| Compound | Symmetry | System | Functional | Remark | Result |
|---|---|---|---|---|---|
| Cu1 Ta5 W4 | P4/mmm, no. 123 | (110) face, 4.5 Å film | HSE06 | - | theoretical band gap E_g 0.00 eV |
| Hg1 Mg1 Se2 | Cm, no. 8 | - | PBEsol | - | cell volume per atom 27.5 Å³/atom |
| Sb4 Sc5 Te1 | I4/mmm, no. 139 | - | PET-OMat-S (machine-learned potential) | - | cell volume per atom 25.6 Å³/atom |
| Ti6C2O | P42/mnm | (001) surface, 9.2 Å film | HSE06 | doubtful: it includes the strain energy of another functional's geometry | specific surface energy 3.36 J m⁻² |
| Y3Ag3Al7Ge | P-1 | middle pair | r2SCAN | - | minimum distance between the two germanium atoms 4.018 angstrom |
| Sn3Ge5Te8 | Cm | - | MACE-MPA-0 (machine-learned potential) | doubtful: it includes the strain energy of another functional's geometry | E_form -0.15 eV atom⁻¹ |
| S4 Se1 Zn5 | I-4, no. 82 | - | WC | doubtful: it includes the strain energy of another functional's geometry | E_form -0.73 eV atom⁻¹ |
| In1 Rh2 Ta2 | - | film with its surfaces parallel to the (001) planes, about 8 Å thick (on the ordered crystal's own axes), with Mo for the outermost Ta | PBEsol | - | theoretical band gap E_g 0.00 eV |